compound; space group; system; method; remark; ¹⁷⁷Hf isotropic hyperfine parameter a_iso [MHz]; b(¹⁷⁷Hf) in A∥ = a + 2b [MHz]
monoclinic HfO2; P21/c; vacancy of O, charge -2, spin 1, on the O site with 4 Hf at a mean 2.20 Å, about C1 symmetry, nucleus: Hf with 6 O at 2.05 to 2.29 Å, 3.3 Å from the atom with the most spin; r2SCAN on HSE06 geometries; "hardly checked against measurements for such a metal; the ground state is unsure; the orbital term is left out, and may be large; the isotropic part lacks core polarization"; -9.79; -1.39